According to r2SCAN with spin-orbit coupling, CuZnTeI (P3m1) has a linear-in-k spin-splitting parameter of the valence band edge from r²SCAN of 0.00 eV Å and a valence-band-edge valley splitting calculated with r²SCAN of 0.000 meV. At the r2SCAN with spin-orbit coupling level, BiInSe2S (R3m) shows a linear-in-k spin-splitting parameter of the valence band edge from r²SCAN of 1.00 eV Å and a valence-band-edge valley splitting calculated with r²SCAN of 0.000 meV. According to r2SCAN with spin-orbit coupling, AgInTe2 (I-42d) has a linear-in-k spin-splitting parameter of the valence band edge from r²SCAN of 0.24 eV Å and a valence-band-edge valley splitting calculated with r²SCAN of 0.000 meV.